With r²SCAN+rVV10, we obtain for chalcopyrite AgAlTe2 (101)/orthorhombic CaSO4 (100) a work of separation of 0.244 J/m², a shortest distance across of 1.93 Å and an interface dipole of 0.562 eV.
With r²SCAN+rVV10, we obtain for rhombohedral Ni3Se2 (10-11)/cubic Fe3O4 (100) a work of separation of 1.24 J/m², a shortest distance across of 2.48 Å and a contact potential of 0.807 eV.